* Pd2IrGe4 in P-1, triclinic: DFT-PBEsol (remark: doubtful: it relaxed to a cell whose proportions differ from the given one's by over 8%) formation energy -0.36 eV/atom
* NbHf5C3 in P31m, trigonal: r²SCAN+D3(BJ)+SOC formation energy -0.73 eV/atom
* Sn3SiO8 in C222, orthorhombic: SevenNet-l3i5+D3(BJ) (machine-learned potential) formation energy -1.82 eV/atom
* Fe4MnV5 in P4/mmm, tetragonal: DFT-r2SCAN (remark: doubtful) formation energy -0.10 eV/atom
* AlCo3Ag in R3m: DFT-r2SCAN formation energy 0.11 eV/atom
* Rh4Ta4As3P in Pm, monoclinic: PET-OMat-S (machine-learned potential) formation energy -0.56 eV/atom
* FeAg8 in I4/mmm, tetragonal: DFT-PBEsol (remark: not the ground state) formation energy 0.16 eV/atom
* Al7PSb6 in I-4m2: r²SCAN+rVV10 formation energy -0.27 eV/atom
* FeMg2Al3Ga3 in P-62m: MACE-MPA-0 (machine-learned potential) formation energy -0.05 eV/atom
* PbHgS2 in P-4m2, tetragonal: DFT (LDA) formation energy -0.42 eV/atom
* W7Nb2 in P-3m1, trigonal: optPBE-vdW formation energy -0.06 eV/atom
* Cu3Ir2Mo3 in R32, rhombohedral: optB88-vdW (remark: doubtful: it includes the strain energy of another functional's geometry) formation energy 0.11 eV/atom